{"formula": "Ca3V2O8", "sg": "C2/m", "lab value": "Ca3V2O8 (II, trigonal, R3c): static permittivity 16.6 (along a, 293 K, at 10 MHz)", "xc": "r2SCAN meta-GGA", "static dielectric constant": 34}
{"formula": "Mg6SSe2Te3", "sg": "Pm", "case": "(100)-plane biaxial strain: +1.2%", "xc": "r2SCAN meta-GGA", "static dielectric constant": 7}
{"formula": "LiLuPtSn", "sg": "F-43m", "xc": "DFT (PBEsol)", "static dielectric constant": 25}
{"formula": "Ba2Br6InK", "sg": "R3", "xc": "r2SCAN meta-GGA", "static dielectric constant": 8}